Computed values

AuCu$_4$In in F-43m by PBEsol => DOS near E$_F$ (about ±0.4 eV) 0.342 states/eV per atom
Hf$_2$VN$_3$ in P-3m1, neutral missing N atom (next to 6 Hf), supercell size: 24 atoms, reference: pure elements by r2SCAN (remark: doubtful) => formation energy E$_f$ 2.69 eV
TiAl3-type Pd3In in I4/mmm, Sn substituting for Pd (site 2 of 2), 1 in 24 by r2SCAN (remark: doubtful) => ΔE$_{sub}$ 0.33 eV
AgCu$_2$Zn$_3$ (1 1 0) in P4/mmm, 4.0 Å thick film by WC => specific surface energy 1.61 J/m^2
Hf$_2$Fe$_2$IrRhAlIn in I2$_1$2$_1$2$_1$ by HSE06 (remark: doubtful) => theoretical bandgap 0.79 eV
VAu$_8$ (0 0 1) in I4/mmm, 6.0 Å thick film by HSE06 (remark: not the ground state; doubtful: it includes the strain energy of another functional's geometry) => specific surface energy 1.03 J/m^2
Hf$_2$Ti$_4$In$_2$C in I4/mmm by PET-OMAD-S (machine-learned potential) (remark: doubtful: it relaxed to a cell whose proportions differ from the given one's by over 8%) => shear modulus (VRH average) 51.65 GPa, Hill Young's modulus E$_H$ 135.4 GPa, C$_{11}$ 209.2 GPa, C$_{12}$ 56.14 GPa, C$_{13}$ 94.46 GPa, C$_{33}$ 167.3 GPa
Ba2AuCu in R3m, (11-20) surface, 11.4 Å film by LDA => work function φ 2.83 eV
Ti$_4$TaC$_4$ in I4/m by HSE03 => DOS near E$_F$ (about ±0.4 eV) 0.307 states/eV per atom
SrPd6Si4 in P-6m2, neutral Pd vacancy (11-fold site), 33-atom cell, from the pure elements by HSE06 (remark: doubtful: it includes the strain energy of another functional's geometry) => formation energy E$_f$ 2.38 eV
Rb2Mn3O4 in P-1, Al substituting for Mn (site 2 of 2), 1 in 12 by PBEsol+U (remark: not the ground state; doubtful: the moment doesn't fit the electron count, so bands are partly filled on this k-mesh) => total spin moment per cell 54.11 Bohr magnetons, highest spin moment of any atom 4.657 Bohr magnetons
PbMn$_2$Br$_6$, substitutional Te impurity at the Br site (next to 3 Mn) in a sheet, sublattice concentration 1/18 by r2SCAN => E$_{vac}$ − E$_{CBM}$ 5.77 eV